Computed values

* molybdenum selenide (MoSe$_2$) (P6$_3$/mmc): HSE06 assured density-of-states mass of the holes in HSE06 0.80 mₑ, mean hole mass within the layers in HSE06 0.64 mₑ